1. monoclinic In$_4$NPAs$_2$ in Pm, monoclinic, Cd atom occupying an In lattice site (CdIn) (site 1 of 4), 1 of 16 replaced: LDA (remark: doubtful: it includes the strain energy of another functional's geometry) substitution energy 0.86 eV
2. monoclinic Sn$_3$HfS$_7$Se in Cm, monoclinic, As atom occupying a S lattice site (AsS) (site 5 of 7), 1 of 14 replaced: BEEF-vdW (remark: doubtful: it includes the strain energy of another functional's geometry) substitution energy 1.94 eV
3. tetragonal CuNiTi$_4$ in P4/mmm, tetragonal, Mn atom occupying a Ni lattice site (MnNi), 1 of 4 replaced: r2SCAN+rVV10 substitution energy 0.67 eV
4. rock-salt ZrN in Fm-3m, Se substituting for N, 1 in 27: PBEsol substitution energy 4.37 eV
5. cubic Zn$_4$Pd$_{13}$La$_6$ in Im$\bar{3}$m, cubic, Pt atom occupying a Pd lattice site (PtPd) (6-fold site), 1 of 26 replaced: r2SCAN substitution energy -1.04 eV
6. monoclinic GaZn$_2$AgSe$_4$ in Pm, monoclinic, Cd atom occupying a Ga lattice site (CdGa), 1 of 4 replaced: PET-OMat-S (machine-learned potential) substitution energy 0.09 eV
7. monoclinic IrTi$_2$Si$_2$ in C2/m, monoclinic, Mn atom occupying an Ir lattice site (MnIr), 1 of 6 replaced: LDA (remark: doubtful: it includes the strain energy of another functional's geometry) substitution energy 0.80 eV
8. tetragonal GaIr$_5$Mg$_2$B$_2$ in P4/mbm, tetragonal, Al atom occupying a Ga lattice site (AlGa), 1 of 4 replaced: r2SCAN substitution energy -0.82 eV
9. body-centered cubic Ta, substitutional Cr atom (CrTa), 1 of 32 replaced: r2SCAN+rVV10 substitution energy 0.59 eV
10. Sn$_2$S$_3$Se, Sb atom occupying a Se lattice site (SbSe) in a sheet, 1 of 6 replaced: r2SCAN substitution energy 2.17 eV
11. SrRhPF in P4/nmm, Ir substituting for Rh, 1 in 8: r2SCAN (remark: doubtful) substitution energy 0.31 eV
12. c-BAs, Bi atom occupying an As lattice site (BiAs), 1 of 27 replaced: SCAN+rVV10 substitution energy 2.77 eV